With DD-PBE0 on HSE06 geometries, we obtain for Be on Si's site next to vanadium (V, which isn't a vacancy) on Si's site in 4H-SiC (P63mc) (4H polytype, charge -2, spin 1/2, on the hexagonal site of Si and the quasi-cubic site of Si, about Cs symmetry, nucleus: Si with 4 C at 1.85 to 1.89 Å, 2.96 Å from the atom with the most spin, mean of 2 alike) (remark: the isotropic part lacks core polarization) a ²⁹Si isotropic hyperfine coupling constant of -28.8 MHz and an A_dip(²⁹Si) (A∥ = A_iso + 2A_dip) of -1.51 MHz.

Calculations on a defect pair of carbon on the silicon site and hafnium on the silicon site in beta-Si₃N₄ (P6₃/m, No. 176) (charge +1, spin 1/2, about C1 symmetry, nucleus: Si with 4 N at 1.73 Å, 1.73 Å from the atom with the most spin) with DD-PBE0 on HSE06 geometries (remark: the isotropic part lacks core polarization) yield a ²⁹Si isotropic hyperfine coupling constant of 30.9 MHz and an A_dip(²⁹Si) (A∥ = A_iso + 2A_dip) of 0.57 MHz.

Calculations on a defect pair of substitutional platinum and substitutional tin in c-Si (charge -1, spin 1/2, about C1 symmetry, nucleus: Si with 4 Si at 2.31 to 2.36 Å, 3.88 Å from the atom with the most spin) with PBEsol on HSE06 geometries (remark: not a gapped ground state in this method; sensitive to the k-mesh; the isotropic part lacks core polarization) yield a ²⁹Si isotropic hyperfine coupling constant of -21.8 MHz and an A_dip(²⁹Si) (A∥ = A_iso + 2A_dip) of -1.02 MHz.

Calculations on manganese in an interstitial position in zinc-blende Si₀.₅Ge₀.₅ (an ordered alloy, charge 0, spin 3/2, about C3v symmetry, nucleus: Si with 4 Ge at 2.39 to 2.48 Å and 1 Mn at 2.45 Å, 2.45 Å from the atom with the most spin, mean of 3 alike) with HSE06 (remark: the ground state is unsure; the isotropic part lacks core polarization) yield a ²⁹Si isotropic hyperfine coupling constant of 29.5 MHz and an A_dip(²⁹Si) (A∥ = A_iso + 2A_dip) of 2.00 MHz.